Simulation summary

PBE0-D3(BJ) on r2SCAN+rVV10 geometries run on Zr2Al2O7 (amorphous), one Kr atom, at one cell's bottleneck, in a ring of 2 Al, 3 Zr and 5 O atoms, centred 1.44 Å from the nearest atom of the undisturbed glass, closest contact Kr to O 2.47 Å (remark: not checked against measurements; a learned potential made the glass; bonds of the glass change; a lower path may be missing) finished: overall permeation barrier along the optimal minimum-energy path (MEP) through the glass, referenced to the isolated gas species = 6.98 eV, migration energy E_m (deepest site to the peak of the lowest-barrier path across the glass) = 4.59 eV
r2SCAN+rVV10 run on Sc2O3 (amorphous), one Kr atom (remark: not checked against measurements; a learned potential made the glass; in some cells a lower path may be missing, or counted from a lower form of the glass, or one of the path's saddles is unconfirmed, so the barrier may be too low) finished: overall permeation barrier along the optimal minimum-energy path (MEP) through the glass, referenced to the isolated gas species (5-cell median) = 5.86 eV, permeation activation energy E_P including zero-point energy (highest point of the easiest path across the glass, gas-phase reference, 5-cell median) = 5.89 eV, overall diffusion barrier along the optimal minimum-energy path (MEP) through the glass, referenced to the lowest-energy site (5-cell median) = 3.07 eV, median ZPE-corrected diffusion barrier over 5 cells, from the most stable site to the highest point of the easiest path through the amorphous network = 3.07 eV
r2SCAN on r2SCAN+rVV10 geometries run on GeS2 (amorphous), one CH4 molecule, at one cell's bottleneck, centred 2.38 Å from the nearest atom of the undisturbed glass, closest contact H to S 2.37 Å (remark: not checked against measurements; a learned potential made the glass; the top is approximate, as no saddle converged) finished: overall permeation barrier along the optimal minimum-energy path (MEP) through the glass, referenced to the isolated gas species = 1.13 eV, migration energy E_m (deepest site to the peak of the lowest-barrier path across the glass) = 1.09 eV
rev-vdW-DF2 on r2SCAN+rVV10 geometries run on Y2Si2O7 (amorphous), one Kr atom, at one cell's bottleneck, in a ring of 4 Y, 3 Si and 7 O atoms, centred 0.24 Å from the nearest atom of the undisturbed glass, closest contact Kr to O 2.57 Å (remark: not checked against measurements; a learned potential made the glass; bonds of the glass change; a lower path may be missing) finished: overall permeation barrier along the optimal minimum-energy path (MEP) through the glass, referenced to the isolated gas species = 4.52 eV, migration energy E_m (deepest site to the peak of the lowest-barrier path across the glass) = 3.82 eV